Computed values

When tetragonal CsPb2Br5 [I4/mcm] is calculated with r2SCAN+rVV10, the Pb-s weight at the VB edge is 12 %.